monoclinic Li2InGaO4 (C2/m) was studied in r2SCAN, where its electron effective mass m* equals 0.38 mₑ.